According to rev-vdW-DF2//r2SCAN+rVV10, the ligand transfer F* + Sn(acac)2 → acac* + SnF(acac), which hands acac to a top Al atom (originally bonded to 5 F) on α-AlF$_{3}$(01$\bar{1}$2) at its fivefold-coordinated site (1.92 nm² cell) (remark: not checked against measurements) has a relative energy of the most stable bound configuration found, referenced to the separated reactants of -3.75 eV and a ΔE$_{rxn}$ from the most strongly bound state found to the separated products of 2.42 eV.